Calculated properties

Task: estimate the PBEsol on r2SCAN geometries result for vacancy-mediated Au diffusion in hexagonal vanadium mononitride (VN) [P-6m2] (V-site substitutional–vacancy pair, vacancy also on the V site) (remark: not checked against measurements; a structure wasn't relaxed in its final electronic state; activation energies built on it missed their lab check).
Answer: activation energy for migration within the (001) plane 3.28 eV, upper-bound activation energy for migration in three dimensions 3.28 eV and highest transition-state energy among the impurity hops, referenced to the ground-state impurity–vacancy complex 2.60 eV

Task: estimate the DD-PBE0 on HSE06 geometries result for a Li-for-Ga substitution (Li_Ga) in β-gallia (charge -1, spin 1/2, on the Ga site with 4 O at a mean 1.84 Å, about Cs symmetry, nucleus: Ga with 6 O at 1.93 to 2.10 Å, 2.01 Å from the atom with the most spin, mean of 2 alike) (remark: the isotropic part lacks core polarization).
Answer: A_iso(⁶⁹Ga) -67.0 MHz and b(⁶⁹Ga) (axial hf term, A∥ = a + 2b) -0.93 MHz

Q: What does r2SCAN give for Br migration by the interstitial mechanism in AuAl2 [Fm-3m] (at the highest saddle for diffusion in three dimensions, Br next to 5 Al and 2 Au, host Al displaced off the lattice sites) (remark: rough, from a coarse k-mesh)?
A: The Ω_rel is 28.7 Å3.

Task: estimate the r2SCAN result for an O atom (bonded to 1 Ga and 2 Zn; 2.93 Å from the defect) at interstitial H (charge -1; as a hydroxyl; nearest metals Zn at 2.4 Å, Zn at 2.5 Å, Zn at 2.5 Å, Zn at 2.8 Å and Zn at 3.1 Å) in amorphous Ga-Zn oxide (Ga:Zn = 1:5) (remark: not checked against measurements; a learned potential made the glass; it may ionize in a larger cell; metals trap two of the electrons, and in HSE06 such forms are almost never as stable as charge +1; without the cell's charged background, about 0.2 eV higher per unit of positive charge; with the core hole its sign may differ).
Answer: initial-state ΔBE(O 1s) vs. the O mean in the defect-free film -0.28 eV and O 1s binding energy shift without final-state effects, relative to the same atom in the absence of the defect 0.05 eV